Calculated properties

With r²SCAN, we obtain for a neutral oxygen vacancy defect in monoclinic HfIrLaO$_6$Sr [Pc, #7] a vacancy-induced change in total magnetic moment of 0.00 μB.

With HSE06, we obtain for Sc2Ge2O7 [Fd-3m] a calculated energy gap of 5.60 eV.

Calculations on tetragonal Ba$_4$LaO$_8$Sr$_3$ [I4/mmm, #139] with r2SCAN+rVV10 yield an elastic shear modulus of 46 GPa and a Young's modulus E of 118 GPa.

Calculations on the (010) facet of orthorhombic Cr$_7$Nb$_5$O$_{24}$ [Cmm2, #35] with r²SCAN yield a r2SCAN-calculated energy of nondissociative adsorption of H$_2$O of -1.30 eV.

Calculations on monoclinic Ga$_3$Sb$_{17}$ [Cm, #8] with HSE06 yield a calculated energy gap of 0.00 eV.

With r2SCAN+rVV10, we obtain for triclinic Cl$_8$CsK$_3$Sn$_2$ [P1, #1] an incompressibility of 16 GPa.

Calculations on tetragonal As$_4$Cs$_4$TiZr [I-4, #82] with r²SCAN yield a net magnetic moment μ of 0.00 μB/atom.

Calculations on interstitial Mg in Ca3Al2Ge3O12 [Ia-3d] with r2SCAN, against HSE06's band edges yield a donor ionization energy of 1.88 eV and a distance of the deepest charge transition level from the closer band edge of 1.88 eV.

Calculations on Lu5W2N5 [I4/mmm] with r²SCAN yield a volume per atom of 13.8 Å³/atom.

Calculations on rhombohedral Pt$_2$Ru$_3$ [R3m, #160] with r²SCAN yield a density ρ of 16.16 g/cc, an energy above the convex hull of competing phases of 21 meV atom⁻¹, a cohesion energy of 6.06 eV atom⁻¹ and a Fermi-level density of states of 0.98 per eV per atom.

With r²SCAN, we obtain for orthorhombic As$_3$Mn$_5$ [Imm2, #44] a formation energy per atom of -0.35 eV atom⁻¹.

Calculations on tetragonal AlBr$_3$La$_2$Yb [P4/mmm, #123] with r2SCAN+rVV10 yield a formation energy per atom of -1.46 eV atom⁻¹.

With r2SCAN+rVV10, we obtain for the (100) facet of orthorhombic AsIn$_3$Se$_3$ [Pmn2$_1$, #31] a specific surface energy of 0.55 J/m².

Calculations on the (21-30) facet of C14 Al$_2$Hf with PBEsol yield a work function of 4.09 eV.

Calculations on triclinic Ge$_8$K$_{15}$NaO$_{33}$Zn$_8$ [P1, #1] with HSE06 yield a calculated energy gap of 4.56 eV.

With r²SCAN, we obtain for hexagonal BeLa$_2$O$_2$Si [P6$_3$/mmc, #194] a volume per atom of 18.3 Å³/atom.